1. first intermediate in the aqueous cleavage of the Ge-O bond of Ge(OH)3-OSiH3 (a cluster model of SiGe's oxide) by acid hydrolysis with H3O⁺, 1 further explicit water, etchant at 1 mol/L, associative path; at this point: adduct: B3LYP-D4/C-PCM interatomic distance r(Ge-O) for the bond to the departing group 1.856 Å
2. the fourth transition state in the aqueous cleavage of the Ge-O bond of Ge(OH)2F-OSiH3 (a cluster model of SiGe's oxide) by OH⁻, 3 further explicit waters, etchant at 1 mol/L, associative path; at this point: Ge-O breaks: B3LYP-D4/C-PCM interatomic distance r(Ge-O) for the bond to the departing group 2.775 Å, imaginary frequency magnitude 90 cm^-1
3. the fourth intermediate in the aqueous cleavage of the Ge-O bond of Ge(OH)F2-OSiH3 (a cluster model of SiGe's oxide) by F⁻, 3 further explicit waters, etchant at 1 mol/L, associative path; at this point: adduct: B3LYP-D4/C-PCM interatomic distance r(Ge-O) for the bond to the departing group 2.083 Å